DFT results

Rb2PdF6 (Fm-3m), -3% biaxial strain in the (001) plane, other dimensions held
functional: PBEsol
mean nearest-neighbor separation: 2.150 Å
shortest Rb–neighbor distance in the first coordination shell: 2.943 Å
longest Rb bond length in the first coordination shell: 2.985 Å

In₂GaAlO₆ (R3)
functional: PBE
θD from the mean sound velocity: 525.0 K

In₂GaAlAs₄ (I4̄)
functional: PBE0@PBE
calculated direct gap Eg,dir: 1.616 eV

hafnium germanate (HfGeO₄) (I4̄m2)
functional: LDA
lowest ω_opt(Γ) (< 0 if imaginary): 148.8 cm⁻¹
mean clamped-ion dielectric constant: 4.186
n_avg (long-wavelength limit, mean over directions): 2.046
refractive index difference ne − no: 0.012

FePtNi₆ (P4/mmm)
functional: LAK
magnetization M: 1.02 μB/atom

cadmium telluride (CdTe), +1.5% shear strain between [110] and [001]
functional: PBEsol
elastic strain energy: 0.459 meV/atom
shear stress τ: 0.296 GPa

Pb₃SnTi₂O₉ (Cmmm)
functional: SevenNet-l3i5+D3(BJ) (machine-learned potential)
average volume per atom: 12.8 Å³/atom

potassium cobalt fluoride (KCoF₃) (P4/mmm), at 4.5 GPa
functional: PBEsol
magnetization M: 0.00 μB/atom

YAl₃N₄ (Pm)
functional: rSCAN
remark: doubtful: it includes the strain energy of another functional's geometry
formation energy from the elements: -1.50 eV per atom

vanadium dioxide (VO₂) (I4/mmm)
functional: PBE
DOS within ~0.4 eV of EF: 0.406 states/eV per atom
electron spin polarization in an energy window around EF: 67.73 %
maximum spin magnetic moment on a single atom: 0.764 Bohr magnetons

ordered In₀.₇₅Al₀.₂₅P (P4̄m2)
functional: PBEsol
B0: 71 GPa

CoAg₂Al (P3m1), +0.75% uniaxial strain along [11-20]
functional: PBEsol
average volume per atom: 14.6 Å³/atom

InGaAl5As7 (Cm), +1% uniaxial strain along [010]
functional: GFN1-xTB (tight binding)
average volume per atom: 22.6 Å³/atom

NbWCN (Pmm2)
functional: PBE
DOS within ~0.2 eV of EF: 0.124 states/eV per atom

Ge₄ScBi₃Te₁₀ (Pm)
functional: PBEsol
remark: doubtful
CBM effective mass: 0.15 m_e

IrAsS (Pmn2₁)
functional: PET-MAD-S 1.6 (machine-learned potential)
G_Hill: 93.23 GPa
VRH-averaged elastic modulus E: 232.1 GPa
Poisson's ratio (Voigt–Reuss–Hill average): 0.245
vL (polycrystal): 5.317 km s⁻¹
speed of sound (shear waves, polycrystal): 3.090 km s⁻¹
θD from the mean sound velocity: 397.3 K